According to DFT-r2SCAN, a Ga atom (bonded to 5 O; to 4 O without the defect; 3.79 Å from the defect) at an O vacancy holding two H (charge +2; as one H on metal and a hydroxyl; the missing O was bonded to 2 In and 2 Zn; nearest metals In at 2.1 Å, In at 2.1 Å, Zn at 2.2 Å, Zn at 2.5 Å and Ga at 3.4 Å) in amorphous InGaZnO4 (cooled at 3 K/ps) (remark: not checked against measurements; a learned potential made the glass; without the cell's charged background, about 0.2 eV higher per unit of positive charge; with the core hole its sign may differ) has an initial-state Ga 1s binding-energy shift (relative to its element's mean in the defect-free film) of -0.04 eV and an initial-state Ga 1s binding-energy shift (relative to the same atom without the defect) of 0.21 eV.
According to DFT-r2SCAN, a Ga atom (neighbours O at 1.85, 1.89, 1.96 and 2.24 Å; H at 1.60 Å; nearest metal Ga at 2.89 Å; 1.6 Å from the defect) at an O vacancy holding one H (charge +1; as H on metal; the missing O was bonded to 2 Ga and 1 Zn; nearest metals Ga at 1.8 Å, Zn at 2.0 Å, Ga at 3.1 Å, Ga at 3.5 Å and Zn at 3.6 Å) in a-GaZnO (Ga:Zn = 1:1) (remark: not checked against measurements; a learned potential made the glass; without the cell's charged background, about 0.2 eV higher per unit of positive charge; with the core hole its sign may differ) has an initial-state Ga 1s binding-energy shift (relative to its element's mean in the defect-free film) of 0.43 eV and an initial-state Ga 1s binding-energy shift (relative to the same atom without the defect) of 0.23 eV.
According to DFT-r2SCAN, a Ga atom (bonded to 3 O and 1 H; to 4 O without the defect; 1.79 Å from the defect) at an O vacancy holding one H (charge +1; as H on metal; the missing O was bonded to 2 In and 2 Ga; nearest metals Ga at 1.8 Å, Ga at 2.1 Å, In at 2.5 Å, In at 2.6 Å and In at 3.6 Å) in amorphous 3:2:1 indium-gallium-zinc oxide (remark: not checked against measurements; a learned potential made the glass; without the cell's charged background, about 0.2 eV higher per unit of positive charge; with the core hole its sign may differ) has an initial-state Ga 1s binding-energy shift (relative to its element's mean in the defect-free film) of 0.62 eV and an initial-state Ga 1s binding-energy shift (relative to the same atom without the defect) of 0.37 eV.
At the DFT-r2SCAN level, a Ga atom (bonded to 5 O; to 4 O without the defect; 3.97 Å from the defect) at an O vacancy with one H 2.5 Å away (charge -1; as H on metal; the missing O was bonded to 3 Ga; the metals nearest to the vacant site are Ga at 1.1 Å, Ga at 1.6 Å, Ga at 2.5 Å, Ga at 3.1 Å and Ga at 3.4 Å) in Ga2O3 in the amorphous state (remark: not checked against measurements; a learned potential made the glass; metals trap two of the electrons; without the cell's charged background, about 0.2 eV higher per unit of positive charge; with the core hole its sign may differ) shows an initial-state Ga 1s binding-energy shift (relative to its element's mean in the defect-free film) of -0.18 eV and an initial-state Ga 1s binding-energy shift (relative to the same atom without the defect) of -0.12 eV.
At the DFT-r2SCAN level, a Ga atom (bonded to 4 O; 2.90 Å from the defect) at an O vacancy (charge +2; the missing O was bonded to 1 In and 2 Ga; nearest metals Ga at 2.2 Å, In at 2.3 Å, Ga at 2.7 Å, Ga at 2.9 Å and Ga at 3.3 Å) in a-InGaO (In:Ga = 1:5) (remark: not checked against measurements; a learned potential made the glass; without the cell's charged background, about 0.2 eV higher per unit of positive charge; with the core hole its sign may differ) shows an initial-state Ga 1s binding-energy shift (relative to its element's mean in the defect-free film) of 0.05 eV and an initial-state Ga 1s binding-energy shift (relative to the same atom without the defect) of 0.27 eV.
At the DFT-r2SCAN level, a Ga atom (neighbours O at 1.84, 1.85 and 1.99 Å; H at 1.56 Å; nearest metal Ga at 2.99 Å; 1.56 Å from the defect) at an O vacancy holding two H (charge 0; as two H on metals; the missing O was bonded to 2 Ga and 1 Zn; nearest metals Ga at 1.8 Å, Ga at 2.4 Å, Zn at 2.6 Å, Ga at 3.0 Å and Ga at 3.6 Å) in amorphous 1:4:1 indium-gallium-zinc oxide (remark: not checked against measurements; a learned potential made the glass; includes a lasting rearrangement of the glass; with the core hole its sign may differ) shows an initial-state Ga 1s binding-energy shift (relative to its element's mean in the defect-free film) of -0.18 eV and an initial-state Ga 1s binding-energy shift (relative to the same atom without the defect) of -0.32 eV.
At the DFT-r2SCAN level, a Ga atom (neighbours O at 1.88, 1.92, 1.92 and 1.96 Å; H at 1.69 Å; nearest metal Zn at 2.80 Å; 1.69 Å from the defect) at interstitial H (charge -1; as H on metal; nearest metals Ga at 1.7 Å, Ga at 1.8 Å, Zn at 2.7 Å, Zn at 3.0 Å and Ga at 3.1 Å) in a-GaZnO (Ga:Zn = 2:1) (remark: not checked against measurements; a learned potential made the glass; usually not the lowest form at this charge; without the cell's charged background, about 0.2 eV higher per unit of positive charge; with the core hole its sign may differ) shows an initial-state Ga 1s binding-energy shift (relative to its element's mean in the defect-free film) of -0.33 eV and an initial-state Ga 1s binding-energy shift (relative to the same atom without the defect) of -0.67 eV.
According to DFT-r2SCAN, a Ga atom (bonded to 4 O; 3.94 Å from the defect) at interstitial H (charge +1; as a hydroxyl; nearest metals Ga at 2.4 Å, Zn at 2.5 Å, Zn at 2.5 Å, Zn at 2.7 Å and Zn at 2.7 Å) in a-GaZnO (Ga:Zn = 1:2) (remark: not checked against measurements; a learned potential made the glass; includes a lasting rearrangement of the glass; without the cell's charged background, about 0.2 eV higher per unit of positive charge; with the core hole its sign may differ) has an initial-state Ga 1s binding-energy shift (relative to its element's mean in the defect-free film) of -0.25 eV and an initial-state Ga 1s binding-energy shift (relative to the same atom without the defect) of -0.06 eV.